First-principles data

compound, space group, method, result
Cr2NaO4, "Fd-3m, no. 227", r2SCAN, calculated E_gap 0.00 eV
HfSn3, P42/mnm, PBEsol, shear modulus 31 GPa; elastic modulus 82 GPa